First-principles data

* Y2B3C (space group Imm2): r2SCAN+SOC (remark: doubtful: it includes the strain energy of another functional's geometry) ΔHf -0.54 eV/atom
* Hg4MgO5 (space group I-4): r2SCAN+rVV10 ΔHf -0.77 eV/atom
* AlB2P4Sb (space group Pm): LDA ΔHf 0.07 eV/atom
* NbTaTi (space group Imma): HSE06 ΔHf 0.14 eV/atom
* Lu2O7TaY (space group Cmcm): HSE06 ΔHf -3.53 eV/atom
* InPt2SrTi (space group I-4m2): rVV10 (remark: doubtful: it includes the strain energy of another functional's geometry) ΔHf -0.68 eV/atom
* Cu5Ag (space group F-43m): MS-B86bl ΔHf 0.13 eV/atom
* AsIn3Te4Zn (space group P1): r2SCAN ΔHf -0.48 eV/atom
* Pt6Ag2B (space group Fm-3m): SCAN (remark: doubtful: it includes the strain energy of another functional's geometry) ΔHf -0.12 eV/atom
* NaPS (space group P2_1/m): SCAN ΔHf -0.71 eV/atom
* Br6PdSr (space group R-3m): PBEsol ΔHf -1.08 eV/atom
* BiGaO2S (space group P4mm): r2SCAN+D3(BJ) ΔHf -1.40 eV/atom
* Hf2S4Se2Zr (space group Cm): N12 (remark: doubtful: it includes the strain energy of another functional's geometry) ΔHf -1.39 eV/atom
* Cl6K3Sc (space group R-3): r2SCAN ΔHf -2.36 eV/atom
* As2Ba3 (space group P-3m1): r2SCAN ΔHf -1.30 eV/atom
* CoMn2Zn (space group P4mm): HSE06 ΔHf -0.02 eV/atom